First-principles data

- Sn3Se4Te2 (space group P-6m2): rev-vdW-DF2 atomic volume 28.9 Å^3/atom
- GaBN2 (space group P-6m2), at 2 GPa: rev-vdW-DF2 conduction-band effective mass 0.47 m_0